| formula | symmetry | case | method | remark | phonon thermal conductivity at room temperature with defect-induced force-constant changes but no mass difference [W m-1 K-1] |
|---|---|---|---|---|---|
| indium gallium zinc oxide (ZnInGaO4) | #160 | manganese substituting for zinc, ordered model, charge +1, 4 unpaired electrons, no free-carrier scattering, 1e20 defects/cm³, averaged over directions | r2SCAN + T-matrix and Boltzmann transport | this method missed its lab check on dopants that give free carriers; the defect's scattering is probably a little low; leaves out scattering by the defect's spin or reorientation; the real, disordered material conducts heat much less well | 21.7 |